We ran rev-vdW-DF2 on dissociation of adsorbed Rh(CH3C(O)CHC(CH2)O) into Rh* and CH3C(O)CHC(CH2)O* on Rh(111) and found that its TS Rh···O distance (bond cleavage) is 2.38 Å, its imaginary frequency of the transition state (magnitude, rigid slab) is 40 cm^-1, its q_ads(TS), net Bader charge is -0.53 e and its zero-point energy correction to the forward activation energy is -0.01 eV.

We ran HSE06-D3(BJ)//r2SCAN+rVV10 on the etch reaction HfF4(s) + Hhfac(g) → HfF3(hfac)(g) + HF(g) of bulk crystalline HfF4 (space group C2/c) (remark: only r2SCAN+rVV10 has a lab check's verdict) and found that its overall reaction energy per atom removed is 2.27 eV.